DFT results

crystal & symmetry & method & calculated E$_{gap}$ [eV] \\
\hline
Ir2Cu2Rh & C2/m & hybrid DFT (HSE06) & 0.0 \\